| Crystal | Symmetry | Theory | Average volume per atom [Å³/atom] |
|---|---|---|---|
| ZrHfZn2O6 | R3 | PBEsol | 11.5 |